intermetallic TiAg (No. 123) / HSE12s / density of states within about 0.4 eV of the Fermi energy 0.985 states/eV per atom
intermetallic Ba₅SrLa₂Sn₈ (No. 139) / HSE06 / density of states within about 0.4 eV of the Fermi energy 0.464 states/eV per atom
Zr₃TaSi₄C₈ (No. 1) / TM / density of states within about 0.4 eV of the Fermi energy 0.193 states/eV per atom
BaFePtP2 (F222), -4.5% uniaxial strain along [110], other dimensions held / HSE06 / density of states within about 0.4 eV of the Fermi energy 0.372 states/eV per atom / largest on-site spin moment 3.174 μ_B / strain energy Es 16.23 meV/atom / σ_uniaxial (tensile > 0) -5.822 GPa
MnSnSe4 (P2/m), spins up-down-up-down / LDA / density of states within about 0.4 eV of the Fermi energy 0.532 states/eV per atom / largest on-site spin moment 2.428 μ_B
intermetallic Rh₃Cu₂Ag₂ (No. 63) / r2SCAN+D3(BJ)-ATM / density of states within about 0.4 eV of the Fermi energy 0.816 states/eV per atom / spin polarization ratio near the Fermi energy -15.61 % / largest on-site spin moment 0.712 μ_B
intermetallic Ir₃CuZn₄ (No. 65) / r²SCAN / density of states within about 0.4 eV of the Fermi energy 0.393 states/eV per atom / energy relative to the ordered I4/mmm structure -1.858 meV/atom
HfVPt₂Se₈ (hafnium vanadium platinum selenide) (No. 10), ferromagnetic (001) planes stacked antiferromagnetically / HSE06+D3(BJ) / density of states within about 0.4 eV of the Fermi energy 0.250 states/eV per atom / largest on-site spin moment 1.789 μ_B
TiIrO₄ (titanium iridium oxide) (No. 47) / r²SCAN / density of states within about 0.4 eV of the Fermi energy 0.290 states/eV per atom / energy relative to the ordered I41md structure -24.01 meV/atom
Ni₆Pd₂Sn₃Sb (nickel palladium tin antimonide) (No. 25), uniaxial strain ∥ [001]: +1% / optB88-vdW / density of states within about 0.4 eV of the Fermi energy 0.662 states/eV per atom
Nb2Sn3S6Se4 (P3m1) / r2SCAN+rVV10 / density of states within about 0.4 eV of the Fermi energy 0.281 states/eV per atom
intermetallic RhSn₂ (No. 64), uniaxial strain ∥ [100]: +1% / r²SCAN (remark: doubtful: the average over energy may be far from the value at the Fermi level itself, and can even change the other way) / density of states within about 0.4 eV of the Fermi energy 0.350 states/eV per atom
MoReS₂Te₂ (No. 44), (001)-plane biaxial strain: +0.8% / rev-vdW-DF2 / density of states within about 0.4 eV of the Fermi energy 0.440 states/eV per atom
Pt5SSe4Te5 (P3m1) / HSE06+D3(BJ) / density of states within about 0.4 eV of the Fermi energy 0.308 states/eV per atom
Al₂BN₂As (No. 156), lattice fixed to that of Al₂BN₂P / r2SCAN-L / density of states within about 0.4 eV of the Fermi energy 0.143 states/eV per atom
WVO4 (I41md) / LDA / density of states within about 0.4 eV of the Fermi energy 0.414 states/eV per atom
TiAlCu3 (R-3m), R-3m order with 57% unlike pairs / PBEsol / density of states within about 0.4 eV of the Fermi energy 0.576 states/eV per atom / spin polarization ratio near the Fermi energy 7.24 % / largest on-site spin moment 0.316 μ_B
Fe3PbTe2 (P63/mmc) / optB88-vdW / density of states within about 0.4 eV of the Fermi energy 0.841 states/eV per atom / spin polarization ratio near the Fermi energy -22.30 % / largest on-site spin moment 2.646 μ_B
intermetallic Mo₁₀CuRhAl₄ (No. 121) / r²SCAN / density of states within about 0.4 eV of the Fermi energy 0.579 states/eV per atom
intermetallic Hf₃ZrFe₄ (No. 139), ordered, space group I4/mmm, 50% unlike pairs / r2SCAN-L / density of states within about 0.4 eV of the Fermi energy 0.533 states/eV per atom
intermetallic Y₃Ir₃Sn (No. 63), lattice fixed to that of Y₃Co₃Sn / HSE06 / density of states within about 0.4 eV of the Fermi energy 0.474 states/eV per atom
Mg2GdCu (I4/mmm), on the lattice of Mg2GdAg / r²SCAN / density of states within about 0.4 eV of the Fermi energy 0.489 states/eV per atom / GH 10.59 GPa / Hill-averaged Young's modulus 29.06 GPa / largest on-site spin moment 7.442 μ_B / isotropic Poisson ratio (VRH) 0.372 / longitudinal wave velocity of the polycrystalline aggregate 3.197 km s⁻¹
Ti₂NbMoSe₈ (titanium niobium molybdenum selenide) (No. 8), (100)-plane biaxial strain: +1% / rVV10 / density of states within about 0.4 eV of the Fermi energy 0.613 states/eV per atom / spin polarization ratio near the Fermi energy 10.37 % / largest on-site spin moment 0.437 μ_B / strain energy Es 2.032 meV/atom / mean in-plane stress (negative in compression) 1.462 GPa
VO2 (Cmcm), +2.25% biaxial strain in the (001) plane / PBEsol / density of states within about 0.4 eV of the Fermi energy 0.419 states/eV per atom / spin polarization ratio near the Fermi energy 80.76 % / largest on-site spin moment 1.576 μ_B / strain energy Es 8.367 meV/atom / mean in-plane stress (negative in compression) 5.540 GPa